Computed values

Calculations on LaRh2Al3 [P6/mmm] with r2SCAN yield a reflectance at 450 nm of 46 %, a reflectance at 550 nm of 44 %, a reflectance at 633 nm of 47 % and a reflectance at 650 nm of 48 %.